Calculated properties

Q: What does DFT (r2SCAN) give for Fe$_{2}$Rh$_{5}$V in Pbam?
A: The worst-axis resistivity scaling figure of merit ρ$_{0}$ × λ is 24.8 ×10⁻¹⁶ Ω m² and the spin polarization of the current is 27 %.

Task: estimate the DFT (r2SCAN) result for MoCoNi2 in I-4m2.
Answer: worst-axis resistivity scaling figure of merit ρ$_{0}$ × λ 19.7 ×10⁻¹⁶ Ω m²

Q: What does DFT (r2SCAN) give for CrNiV$_{2}$ in P4/mmm?
A: The worst-axis resistivity scaling figure of merit ρ$_{0}$ × λ is 18.0 ×10⁻¹⁶ Ω m² and the spin polarization of the current is 5 %.

Task: estimate the DFT (r2SCAN) result for Nb$_{4}$O$_{9}$Sr$_{2}$Ta in P4/mmm.
Answer: worst-axis resistivity scaling figure of merit ρ$_{0}$ × λ 288 ×10⁻¹⁶ Ω m²

Q: What does r2SCAN+rVV10 give for Y8SnSb5 in I-4?
A: The worst-axis resistivity scaling figure of merit ρ$_{0}$ × λ is 45.5 ×10⁻¹⁶ Ω m² and the spin polarization of the current is 88 %.

Task: estimate the DFT (r2SCAN) result for Al$_{4}$Pd$_{3}$SiSr$_{2}$ in P$\bar{4}$m2.
Answer: worst-axis resistivity scaling figure of merit ρ$_{0}$ × λ 65.3 ×10⁻¹⁶ Ω m²

Q: What does DFT (r2SCAN) give for Ni$_{2}$Pt in I4$_{1}$/amd?
A: The worst-axis resistivity scaling figure of merit ρ$_{0}$ × λ is 8.33 ×10⁻¹⁶ Ω m² and the spin polarization of the current is 15 %.

Q: What does DFT (r2SCAN) give for BaNi5InP2 in P4/mmm?
A: The worst-axis resistivity scaling figure of merit ρ$_{0}$ × λ is 38.5 ×10⁻¹⁶ Ω m².